| Compound | Symmetry | Functional | Modulus of elasticity in shear [GPa] | Young's modulus of elasticity [GPa] |
|---|---|---|---|---|
| Tb4RhIn | F-43m, No. 216 | r²SCAN | 33 | 84 |
| Ni2PdS4 | Imma, No. 74 | r²SCAN+rVV10 | 44 | 117 |
| TiTaN2 | R-3m, No. 166 | r²SCAN | 168 | 428 |
| NiVO4 | C2/m, No. 12 | r²SCAN+U | 56 | 147 |
| Sr3Sc2Ge3O12 | Ia-3d, No. 230 | r²SCAN | 70 | 177 |
| Ag8Sn3 | C2/m | r²SCAN | 18 | 52 |
| ScNi3Si2 | Pmmn | r²SCAN | 61.1 | 164 |
| GdWO4Br | P-1, No. 2 | r²SCAN+U | 20 | 53 |